We ran HSE06 hybrid DFT on a neutral Sc vacancy (next to 2 As, 3 P and 1 Sb) in Sc6P3As2Sb [C2/m] (36-atom cell) and found that its DOS within ~0.4 eV of E_F is 0.196 states/eV per atom.
When W replacing Hf (W_Hf) (6-fold site) in Hf3Co4Ge4 [C2/m] (1 of 9 replaced) is calculated with SG4 (remark: doubtful: it includes the strain energy of another functional's geometry), the energy of substitution is 2.73 eV.
When a neutral missing Mn atom (v_Mn) in Sr2MnAsO6 [I4/m] (40-atom simulation cell) is calculated with HISS, the calculated max. energy gap near E_F is 1.544 eV, the calculated HOMO-LUMO energy gap ΔE_HL is 1.544 eV, the net spin magnetisation per cell is 9 μ_B and the largest local spin magnetic moment μ_spin is 2.816 μ_B.
When ZnIn2SnN4 [Pmm2] is calculated with GAM, the Θ_D (elastic) is 406.0 K.